Formula & Symmetry & System & Functional & Remark & Result \\
\hline
quartz (SiO2) & No. 154 & S_O–F_i complex, defect charge of -1 & r²SCAN & - & net Bader charge of one oxygen atom located 4.3 Å from the centre of the defect -1.61 e; net Bader charge of one silicon atom located 4.6 Å from the centre of the defect 3.24 e; net Bader charge of one oxygen atom located 4.8 Å from the centre of the defect -1.62 e \\
aminated m-HfO2(001) with 3.8 bridging NH2/nm² and 3.8 bridging OH/nm² & - & surface O atom (bonded to H and 2 Hf, and to Mo of the adsorbate; donating an H bond to O; 1.3 Å below the adsorbate-free surface's top heavy atom) beside the adsorbed product of the step N-H* + MoO2Cl2 → N-MoO2Cl* + HCl, surface concentration Γ = 0.95 nm⁻² & r2SCAN on r2SCAN+rVV10 geometries & the surface is metastable, as it has a lower form; the product may have lower forms & ground-state QTAIM charge of O -1.31 e; QTAIM charge of O in the presence of the core hole, including the hole's charge -1.07 e \\